Simulation summary

Crystal; Space group; Functional; Elastic constant C44 [GPa]; Highest zone-centre vibration of the computed cell [cm⁻¹]; Poisson's ratio (Hill average); Longitudinal speed of sound in a polycrystal [km/s]; Transverse speed of sound in a polycrystal [km/s]; Elastic Debye temperature [K]
tetragonal TiV2H4; I4_1/a, #88; PET-MAD-S 1.6 (machine-learned potential); 45.57; 1452; 0.352; 6.487; 3.103; 533.7